Simulation summary

crystal	case	theory	Mo-C distance in the transition state (breaking bond) [Å]	magnitude of the transition state's imaginary frequency (rigid slab) [cm-1]	net Bader charge on the adsorbate in the transition state [e]	zero-point correction to the forward barrier [eV]
elementary step Mo(CO)₆* → Mo(CO)₅* + CO* on Mo(110) at an H precoverage of 11.4 nm⁻²	surface cell area 1.75 nm²	rev-vdW-DF2	2.76	100	-2.67	-0.01